Calculated properties

At the r²SCAN level, an In atom (with a share of the trapped electrons; neighbours O at 2.11, 2.17, 2.28, 2.40 and 2.44 Å; nearest metal Zn at 2.81 Å; 2.78 Å from the defect) at interstitial H (charge -1; as a hydroxyl; nearest metals Ga at 2.3 Å, Zn at 2.5 Å, In at 2.7 Å, In at 2.8 Å and Zn at 2.8 Å) in a-InGaZnO (In:Ga:Zn = 2:1:1) (remark: not checked against measurements; a learned potential made the glass; it may ionize in a larger cell; metals trap two of the electrons, and in HSE06 such forms are almost never as stable as charge +1; includes a lasting rearrangement of the glass; without the cell's charged background, about 0.2 eV higher per unit of positive charge; with the core hole its sign may differ) shows an initial-state In 1s binding-energy shift (relative to its element's mean in the defect-free film) of 0.61 eV and an initial-state In 1s binding-energy shift (relative to the same atom without the defect) of 0.56 eV.

At the rev-vdW-DF2 level, CH3CHCHC(CH3)O on Co/Si-terminated CoSi(100) (remark: this method missed its lab check) shows an adsorption energy (negative if bound) of -2.20 eV and a formation energy (against CH4(g), H2O(g) and H2(g)) of 3.20 eV.